First-principles data

[r2SCAN] RuPt₁₂Pd₃ (P4/mmm), Ni_Pt defect (site 4 of 5), substituted fraction x = 1/24: spin polarisation near the Fermi level = -0.99 %